First-principles data

Task: estimate the HISS result for interstitial Zn near the a-Al2O3/a-InGaZn4O7 interface (1.9 Å into the amorphous InGaZn4O7 from interface 1, bonded to 4 O at charge +2) (remark: one site in one model; shallow levels aren't counted; includes a wider rearrangement of the stack; the defect moves or rebonds away from this site).
Answer: stable charge across the gap of amorphous InGaZn4O7 2 e

Q: What does TASK give for interstitial Ga near the a-HfO2/a-InGaZn4O7 interface (host a-HfO2, depth from interface 2: 0.1 Å, bonded neighbors: 5 O at q = +3, 5 O at q = +1) (remark: one site in one model; shallow levels aren't counted)?
A: The stable charge across the gap of amorphous InGaZn4O7 is 3 e.